Zn14InGa3O20 (zinc indium gallium oxide) in #10 by DFT-r2SCAN => rigidity modulus 48 GPa, modulus of elasticity 132 GPa
Na3Sb3O6(AsO4)2 in P21/c by DFT-r2SCAN => compression modulus 94 GPa
Sr3Pt2 intermetallic in #148, (0001) facet by r2SCAN+rVV10 => surface formation energy 0.8 J/m^2
O8 Te2 Zr1 in #13 by DFT-HSE06 => theoretical minimum direct band gap 4.34 eV, theoretical energy gap including spin-orbit interaction 4.35 eV
TaWTcC2N in P3m1, (01-12) surface by DFT-r2SCAN => surface formation energy 3.2 J/m^2
Sc3Ti4MoN8 (scandium titanium molybdenum nitride) in #166 by DFT-r2SCAN => density ρ 5.47 g/cc, formation energy ΔEcp relative to the most competing phases 24 meV/atom, cohesive energy Ec 6.51 eV atom⁻¹, total density of states (TDOS) at EF 0.35 per eV per atom
B1 F1 H1 O4 V1(-111) slab in #2 by r2SCAN+U+rVV10 (remark: perhaps lowered by a distortion) => surface formation energy 0.2 J/m^2
NaTa7Sn2C6 (sodium tantalum tin carbide) in #160 by DFT-r2SCAN => atomic volume 14 Å3/atom